First-principles data

Within r2SCAN, the (001) surface of CoNi2 (space group I41/amd) (15.5 Å film) is found to have a nearest-neighbor distance averaged over all atoms of 2.424 angstrom, a film thickness (nucleus to nucleus) of 13.73 angstrom and a smallest interatomic separation of 2.406 angstrom.
Within vdW-DF3-opt2, the (10-10) surface plane of Sr<sub>3</sub>AuIn<sub>3</sub>Ge<sub>2</sub> (space group P-62m, No. 189) (d<sub>slab</sub> = 13.0 Å) is found to have a DOS within ~0.2 eV of E<sub>F</sub> of 0.442 states/eV per atom.
Within PBEsol, the (100) surface plane of Ti<sub>2</sub>Ir (space group I4/mmm, No. 139) (d<sub>slab</sub> = 4.6 Å) is found to have a DOS within ~0.2 eV of E<sub>F</sub> of 1.414 states/eV per atom.
Within PBEsol, germanium replacing aluminum (next to 2 Ir and 6 Rh) in IrRh<sub>5</sub>Al<sub>6</sub> (space group C2/m, No. 12) (1-in-18 replacement) is found to have a DOS within ~0.4 eV of E<sub>F</sub> of 0.392 states/eV per atom.
Within TM, a neutral vacancy on the germanium sublattice (10-fold site) in Ti<sub>2</sub>SiGe<sub>3</sub> (space group C222, No. 21) (36-site supercell) is found to have a DOS within ~0.4 eV of E<sub>F</sub> of 0.474 states/eV per atom.
The (010) surface plane of Bi<sub>2</sub>AsS<sub>2</sub> (space group C2/m, No. 12) (d<sub>slab</sub> = 4.0 Å) was studied in HISS (remark: doubtful: it includes the strain energy of another functional's geometry), where its surface energy σ equals 0.3 J m-2.
Zr4Rh4Sb3As (space group P-43m) was studied in LDA, where its CBM effective mass equals 0.85 m0.
Boron replacing oxygen in anti-CdI2-type Ti<sub>2</sub>O (space group P-3m1, No. 164) (1-in-9 replacement) was studied in HSE06, where its substitutional energy equals 4.3 eV.
Within MACE-MPA-0 (machine-learned potential), Bi substituting for In (4-fold site) in Pt3In7 (space group Im-3m) (1 in 28) is found to have a substitutional energy of 0.6 eV.
Within r²SCAN+SOC, the (110) surface plane of Ti<sub>3</sub>Zn<sub>2</sub>Ga (space group P4/mmm, No. 123) (d<sub>slab</sub> = 7.9 Å) is found to have a surface energy σ of 1.8 J m-2.
A neutral vacancy on the copper sublattice (site 2 of 3) in Pd<sub>3</sub>Cu<sub>5</sub> (space group Cmmm, No. 65) (32-site supercell) was studied in r2SCAN, where its DOS within ~0.4 eV of E<sub>F</sub> equals 0.490 states/eV per atom.
V<sub>2</sub>TiGa<sub>2</sub> (space group P4/mbm, No. 127) was studied in r2SCAN, where its volumetric mass density equals 6.552 g/cm^3, its nearest-neighbor distance averaged over all atoms equals 2.503 angstrom, its cell parameter a equals 6.729 angstrom, its lattice parameter c equals 3.238 angstrom and its average distance from Ti to its 14 nearest neighbors equals 2.916 angstrom.
The (11-20) surface plane of RbHgBiBr<sub>6</sub> (space group P312, No. 149) (d<sub>slab</sub> = 11.0 Å) was studied in PBEsol, where its calculated band gap equals 2.8 eV.
Germanium replacing nitrogen (5-fold site) in K<sub>2</sub>BC<sub>3</sub>N<sub>3</sub> (space group Fdd2, No. 43) (1-in-12 replacement) was studied in mTASK, where its total magnetization of the cell equals 1 μB and its maximum local spin moment equals 0.360 μB.
A neutral sodium vacancy (V_Na) (site 1 of 2) in RbK3Na2As2 (space group No. 156) (32-atom simulation cell, with respect to the elemental phases) was studied in HSE06 (remark: doubtful: it includes the strain energy of another functional's geometry), where its defect formation energy equals 1.4 eV.
Within rVV10, bismuth replacing sulfur in GeS<sub>2</sub> (space group P4<sub>2</sub>/nmc, No. 137) (1-in-16 replacement) (remark: doubtful) is found to have a total magnetization of the cell of 0.482 μB and a maximum local spin moment of 0.153 μB.